Computed values

Calculations on InGa2Al3SbP5 (R3) with HSE06 (remark: doubtful: it includes the strain energy of another functional's geometry) yield an energy of mixing from InGa2Al3Sb6 and InGa2Al3P6 in the R3 structure of 33.23 meV/atom.